Simulation summary

P2Se (space group P21/m) (-1.5% biaxial strain in the (001) plane) was studied in r²SCAN+D3(BJ), where its frequency of the lowest Γ-point optical mode (negative values denote imaginary frequencies) equals 84.39 cm^-1.

Within LDA, LaS₂ (space group No. 12) is found to have a frequency of the lowest Γ-point optical mode (negative values denote imaginary frequencies) of 71.28 cm^-1.

K2Li4PSb (space group Pmm2) was studied in HISS+SOC, where its frequency of the lowest Γ-point optical mode (negative values denote imaginary frequencies) equals 60.67 cm^-1.

ThSeF₂ (space group No. 59) (on the lattice of ThSF2) was studied in SevenNet-0+D3(BJ) (machine-learned potential), where its frequency of the lowest Γ-point optical mode (negative values denote imaginary frequencies) equals 72.03 cm^-1.